{"compound": "LiBeGaCl4", "space_group": "P2_1/m", "method": "r²SCAN+rVV10 shifted to the HSE06 gap", "onset of direct absorption at 1 per μm [eV]": 5.25, "calculated onset above band gap [eV]": 0.40, "onset of direct absorption at 10 per μm [eV]": 5.40, "direct absorption at 589 nm [per μm]": 0.00, "efficiency of an ideal solar cell 0.5 μm thick by direct absorption [%]": 0.0}
{"compound": "Na3ReCl7", "space_group": "Cm", "method": "r²SCAN+rVV10 shifted to the HSE06 gap", "onset of direct absorption at 1 per μm [eV]": 3.30, "calculated onset above band gap [eV]": 0.12, "onset of direct absorption at 10 per μm [eV]": 3.35, "direct absorption at 589 nm [per μm]": 0.00, "efficiency of an ideal solar cell 0.5 μm thick by direct absorption [%]": 1.2}
{"compound": "Ga2Ge2O7", "space_group": "P21/c", "method": "r²SCAN shifted to the HSE06 gap", "onset of direct absorption at 1 per μm [eV]": 4.78, "calculated onset above band gap [eV]": 0.23, "onset of direct absorption at 10 per μm [eV]": 5.77, "direct absorption at 589 nm [per μm]": 0.00, "efficiency of an ideal solar cell 0.5 μm thick by direct absorption [%]": 0.0}
{"compound": "Co2Si(P2O7)2", "space_group": "C2/c", "method": "r²SCAN+U shifted to the HSE06 gap", "onset of direct absorption at 1 per μm [eV]": 5.94, "calculated onset above band gap [eV]": 1.02, "onset of direct absorption at 10 per μm [eV]": 6.65, "direct absorption at 589 nm [per μm]": 0.00, "efficiency of an ideal solar cell 0.5 μm thick by direct absorption [%]": 0.0}
{"compound": "NdGeBO5", "space_group": "P2_1/c", "method": "r²SCAN shifted to the HSE06 gap", "remark": "4f levels left out", "onset of direct absorption at 1 per μm [eV]": 6.54, "calculated onset above band gap [eV]": 0.39, "onset of direct absorption at 10 per μm [eV]": 7.09, "direct absorption at 589 nm [per μm]": 0.00, "efficiency of an ideal solar cell 0.5 μm thick by direct absorption [%]": 0.0}
{"compound": "C12H23NO4", "space_group": "Cc", "method": "r²SCAN+rVV10 shifted to the HSE06 gap", "onset of direct absorption at 1 per μm [eV]": 7.30, "calculated onset above band gap [eV]": 0.57, "onset of direct absorption at 10 per μm [eV]": 7.60, "direct absorption at 589 nm [per μm]": 0.00, "efficiency of an ideal solar cell 0.5 μm thick by direct absorption [%]": 0.0}
{"compound": "Tc(CO)3(OH)·H2O", "space_group": "I-4", "method": "r²SCAN+rVV10 shifted to the HSE06 gap", "onset of direct absorption at 1 per μm [eV]": 4.21, "calculated onset above band gap [eV]": 0.01, "onset of direct absorption at 10 per μm [eV]": 4.35, "direct absorption at 589 nm [per μm]": 0.00, "efficiency of an ideal solar cell 0.5 μm thick by direct absorption [%]": 0.0}
{"compound": "MgSn(CO3)2", "space_group": "R-3", "method": "r²SCAN shifted to the HSE06 gap", "onset of direct absorption at 1 per μm [eV]": 5.05, "calculated onset above band gap [eV]": 0.12, "onset of direct absorption at 10 per μm [eV]": 5.05, "direct absorption at 589 nm [per μm]": 0.00, "efficiency of an ideal solar cell 0.5 μm thick by direct absorption [%]": 0.0}
{"compound": "Na3CuBr4", "space_group": "I-42m", "method": "r²SCAN+rVV10 shifted to the HSE06 gap", "onset of direct absorption at 1 per μm [eV]": 3.64, "calculated onset above band gap [eV]": 0.06, "onset of direct absorption at 10 per μm [eV]": 5.43, "direct absorption at 589 nm [per μm]": 0.00, "efficiency of an ideal solar cell 0.5 μm thick by direct absorption [%]": 0.7}
{"compound": "Na4TbY3S8", "space_group": "R-3m", "method": "r²SCAN shifted to the HSE06 gap", "remark": "4f levels left out", "onset of direct absorption at 1 per μm [eV]": 4.03, "calculated onset above band gap [eV]": 0.79, "onset of direct absorption at 10 per μm [eV]": 4.09, "direct absorption at 589 nm [per μm]": 0.00, "efficiency of an ideal solar cell 0.5 μm thick by direct absorption [%]": 0.1}
{"compound": "YbYCl6", "space_group": "C2", "method": "r²SCAN+rVV10 shifted to the HSE06 gap", "onset of direct absorption at 1 per μm [eV]": 3.56, "calculated onset above band gap [eV]": 0.02, "onset of direct absorption at 10 per μm [eV]": 3.82, "direct absorption at 589 nm [per μm]": 0.00, "efficiency of an ideal solar cell 0.5 μm thick by direct absorption [%]": 1.0}
{"compound": "C14H14AgClN4O6", "space_group": "C2/c", "method": "r²SCAN+rVV10 shifted to the HSE06 gap", "onset of direct absorption at 1 per μm [eV]": 3.62, "calculated onset above band gap [eV]": 0.01, "onset of direct absorption at 10 per μm [eV]": 4.99, "direct absorption at 589 nm [per μm]": 0.00, "efficiency of an ideal solar cell 0.5 μm thick by direct absorption [%]": 0.8}
{"compound": "NaScS2", "space_group": "R-3m", "method": "r²SCAN shifted to the HSE06 gap", "onset of direct absorption at 1 per μm [eV]": 3.68, "calculated onset above band gap [eV]": 0.94, "onset of direct absorption at 10 per μm [eV]": 3.77, "direct absorption at 589 nm [per μm]": 0.00, "efficiency of an ideal solar cell 0.5 μm thick by direct absorption [%]": 0.4}
{"compound": "Y6WO12", "space_group": "R-3", "method": "r²SCAN shifted to the HSE06 gap", "onset of direct absorption at 1 per μm [eV]": 4.63, "calculated onset above band gap [eV]": 0.07, "onset of direct absorption at 10 per μm [eV]": 5.15, "direct absorption at 589 nm [per μm]": 0.00, "efficiency of an ideal solar cell 0.5 μm thick by direct absorption [%]": 0.0}
{"compound": "MgNiCoF6", "space_group": "P-31c", "method": "r²SCAN+U shifted to the HSE06 gap", "onset of direct absorption at 1 per μm [eV]": 6.22, "calculated onset above band gap [eV]": 1.00, "onset of direct absorption at 10 per μm [eV]": 6.35, "direct absorption at 589 nm [per μm]": 0.00, "efficiency of an ideal solar cell 0.5 μm thick by direct absorption [%]": 0.0}
{"compound": "PbC4O4", "space_group": "I41/amd", "method": "r²SCAN shifted to the HSE06 gap", "onset of direct absorption at 1 per μm [eV]": 4.83, "calculated onset above band gap [eV]": 0.46, "onset of direct absorption at 10 per μm [eV]": 5.06, "direct absorption at 589 nm [per μm]": 0.00, "efficiency of an ideal solar cell 0.5 μm thick by direct absorption [%]": 0.0}
{"compound": "Ba3Al2HfO8", "space_group": "P-3m1", "method": "r²SCAN shifted to the HSE06 gap", "onset of direct absorption at 1 per μm [eV]": 5.62, "calculated onset above band gap [eV]": 0.11, "onset of direct absorption at 10 per μm [eV]": 6.44, "direct absorption at 589 nm [per μm]": 0.00, "efficiency of an ideal solar cell 0.5 μm thick by direct absorption [%]": 0.0}
{"compound": "Zr(PO4)F", "space_group": "C2/c", "method": "r²SCAN shifted to the HSE06 gap", "onset of direct absorption at 1 per μm [eV]": 6.28, "calculated onset above band gap [eV]": 0.14, "onset of direct absorption at 10 per μm [eV]": 6.45, "direct absorption at 589 nm [per μm]": 0.00, "efficiency of an ideal solar cell 0.5 μm thick by direct absorption [%]": 0.0}
{"compound": "Fr2RaP2O6", "space_group": "R-3m", "method": "r²SCAN shifted to the HSE06 gap", "onset of direct absorption at 1 per μm [eV]": 5.97, "calculated onset above band gap [eV]": 0.60, "onset of direct absorption at 10 per μm [eV]": 6.78, "direct absorption at 589 nm [per μm]": 0.00, "efficiency of an ideal solar cell 0.5 μm thick by direct absorption [%]": 0.0}
{"compound": "scheelite-type CsTcO4", "method": "r²SCAN shifted to the HSE06 gap", "onset of direct absorption at 1 per μm [eV]": 5.11, "calculated onset above band gap [eV]": 0.04, "onset of direct absorption at 10 per μm [eV]": 5.16, "direct absorption at 589 nm [per μm]": 0.00, "efficiency of an ideal solar cell 0.5 μm thick by direct absorption [%]": 0.0}
{"compound": "Pu2O2(CN2)", "space_group": "P-3m1", "method": "r²SCAN shifted to the HSE06 gap", "onset of direct absorption at 1 per μm [eV]": 2.97, "calculated onset above band gap [eV]": 0.04, "onset of direct absorption at 10 per μm [eV]": 3.00, "direct absorption at 589 nm [per μm]": 0.00, "efficiency of an ideal solar cell 0.5 μm thick by direct absorption [%]": 4.9}
{"compound": "Tl2SrTa2O7", "space_group": "C2/m", "method": "r²SCAN+rVV10 shifted to the HSE06 gap", "onset of direct absorption at 1 per μm [eV]": 4.12, "calculated onset above band gap [eV]": 1.31, "onset of direct absorption at 10 per μm [eV]": 4.18, "direct absorption at 589 nm [per μm]": 0.00, "efficiency of an ideal solar cell 0.5 μm thick by direct absorption [%]": 0.0}
{"compound": "CsH2PO4", "space_group": "P2_1/c", "method": "r²SCAN shifted to the HSE06 gap", "onset of direct absorption at 1 per μm [eV]": 8.25, "calculated onset above band gap [eV]": 1.19, "onset of direct absorption at 10 per μm [eV]": 9.00, "direct absorption at 589 nm [per μm]": 0.00, "efficiency of an ideal solar cell 0.5 μm thick by direct absorption [%]": 0.0}
{"compound": "C4H6O6", "space_group": "P-1", "method": "r²SCAN+rVV10 shifted to the HSE06 gap", "onset of direct absorption at 1 per μm [eV]": 5.86, "calculated onset above band gap [eV]": 0.07, "onset of direct absorption at 10 per μm [eV]": 6.03, "direct absorption at 589 nm [per μm]": 0.00, "efficiency of an ideal solar cell 0.5 μm thick by direct absorption [%]": 0.0}
{"compound": "Na2(OH)I", "space_group": "P2_1/m", "method": "r²SCAN shifted to the HSE06 gap", "onset of direct absorption at 1 per μm [eV]": 4.07, "calculated onset above band gap [eV]": 0.20, "onset of direct absorption at 10 per μm [eV]": 5.50, "direct absorption at 589 nm [per μm]": 0.00, "efficiency of an ideal solar cell 0.5 μm thick by direct absorption [%]": 0.1}
{"compound": "Ca4PdO6", "space_group": "R-3c", "method": "r²SCAN shifted to the HSE06 gap", "onset of direct absorption at 1 per μm [eV]": 3.84, "calculated onset above band gap [eV]": 0.25, "onset of direct absorption at 10 per μm [eV]": 4.12, "direct absorption at 589 nm [per μm]": 0.00, "efficiency of an ideal solar cell 0.5 μm thick by direct absorption [%]": 0.2}
{"compound": "Rb2RaU2O7", "space_group": "I4/mmm", "method": "r²SCAN+U shifted to the HSE06 gap", "onset of direct absorption at 1 per μm [eV]": 4.95, "calculated onset above band gap [eV]": 1.19, "onset of direct absorption at 10 per μm [eV]": 5.39, "direct absorption at 589 nm [per μm]": 0.00, "efficiency of an ideal solar cell 0.5 μm thick by direct absorption [%]": 0.1}
{"compound": "C4H6O2S2", "space_group": "P-1", "method": "r²SCAN+rVV10 shifted to the HSE06 gap", "onset of direct absorption at 1 per μm [eV]": 3.78, "calculated onset above band gap [eV]": 0.10, "onset of direct absorption at 10 per μm [eV]": 3.90, "direct absorption at 589 nm [per μm]": 0.00, "efficiency of an ideal solar cell 0.5 μm thick by direct absorption [%]": 0.3}
{"compound": "C36H30Br2MnO2P2", "space_group": "P1", "method": "r²SCAN+rVV10 shifted to the HSE06 gap", "onset of direct absorption at 1 per μm [eV]": 4.37, "calculated onset above band gap [eV]": 0.19, "onset of direct absorption at 10 per μm [eV]": 5.50, "direct absorption at 589 nm [per μm]": 0.00, "efficiency of an ideal solar cell 0.5 μm thick by direct absorption [%]": 0.0}
{"compound": "C8H7BF4O2Si", "space_group": "P-1", "method": "r²SCAN+rVV10 shifted to the HSE06 gap", "onset of direct absorption at 1 per μm [eV]": 4.64, "calculated onset above band gap [eV]": 0.09, "onset of direct absorption at 10 per μm [eV]": 5.01, "direct absorption at 589 nm [per μm]": 0.00, "efficiency of an ideal solar cell 0.5 μm thick by direct absorption [%]": 0.0}
{"compound": "AgPbScF6", "space_group": "P-31c", "method": "r²SCAN shifted to the HSE06 gap", "onset of direct absorption at 1 per μm [eV]": 5.63, "calculated onset above band gap [eV]": 0.49, "onset of direct absorption at 10 per μm [eV]": 6.56, "direct absorption at 589 nm [per μm]": 0.00, "efficiency of an ideal solar cell 0.5 μm thick by direct absorption [%]": 0.0}
{"compound": "AsSO5", "space_group": "P-1", "method": "r²SCAN shifted to the HSE06 gap", "onset of direct absorption at 1 per μm [eV]": 3.03, "calculated onset above band gap [eV]": 0.00, "onset of direct absorption at 10 per μm [eV]": 3.43, "direct absorption at 589 nm [per μm]": 0.00, "efficiency of an ideal solar cell 0.5 μm thick by direct absorption [%]": 4.2}